First-principles data

Crystal  Case  Method  Remark  Zr-91 spin-dipolar hyperfine constant A_dip (A∥ = A_iso + 2A_dip) [MHz]
baddeleyite (ZrO₂)  Al(Zr)–C(O) complex, charge +2, spin 1/2, on the O site with 3 Zr at a mean 2.09 Å, about C1 symmetry, nucleus: Zr with 6 O at 2.02 to 2.29 Å and 1 C at 2.63 Å, 2.63 Å from the atom with the most spin  PBEsol on HSE06 geometries  the isotropic part lacks core polarization  -8.21